Computed values

A neutral Sc-on-Sb antisite in Sc6Sb2As3Te (C2/m) (36-atom cell, from the pure elements) was studied in DFT-PBEsol, where its defect formation energy equals 3.48 eV. A sheet of GeP (R3m, #160) (3-layer slab) was studied in PBEsol+D3 (remark: doubtful), where its electron affinity equals 4.66 eV. Within TM, neutral Al on the Zr site (Al(Zr)) (15-fold site) in AlZr3S (Cmcm, #63) (30-atom simulation cell, with respect to the elemental phases) (remark: doubtful: it includes the strain energy of another functional's geometry) is found to have a defect formation energy of 1.90 eV. Neutral Ag on the Ga site (Ag(Ga)) in GaAgMg2Ba (I4mm, #107) (supercell of 25 atoms) was studied in HSEsol, where its density of states within about 0.4 eV of the Fermi level equals 0.553 states/eV per atom. The (010) surface plane of ZnBeS2 (Cm, #8) (7.2 Å slab) was studied in DFT (r2SCAN), where its surface energy equals 0.56 J/m². A neutral O vacancy (V(O)) (site 4 of 6) in a sheet of HBiSe2O6 (supercell of 30 atoms) was studied in r2SCAN+D3(BJ) (remark: doubtful), where its ionization potential equals 5.16 eV. A neutral O interstitial defect (O(i)) in WB2 (R-3m, #166) (supercell of 36 atoms) was studied in rMS-RPBEl, where its density of states within about 0.4 eV of the Fermi level equals 0.185 states/eV per atom. Ni4Pt3 (Immm, #71) was studied in DFT-PBEsol, where its lowest optical phonon at the zone centre (negative if imaginary) equals 66.61 cm⁻¹. A (100) film of BiMgCa (with a thickness of about 9 Å, orientation given in the ordered crystal's own axes) was studied in PBEsol+D3(BJ), where its work function equals 3.66 eV. Within hybrid DFT (HSE06), neutral Ca on the La site (Ca(La)) in ZnLa2Ca (Immm, #71) (36-atom simulation cell, with respect to the elemental phases) (remark: doubtful: it includes the strain energy of another functional's geometry) is found to have a defect formation energy of 0.41 eV. Within rVV10, a sheet of CdPbBr2I2 (C2/m, #12) (number of layers: 1) is found to have a cleavage energy of 0.25 J/m². Within DFT-PBEsol, a neutral O interstitial defect (O(i)) in Pd4Hf3Ge2Si2 (C2/m, #12) (33-atom simulation cell, with respect to the elemental phases) is found to have a defect formation energy of -2.16 eV.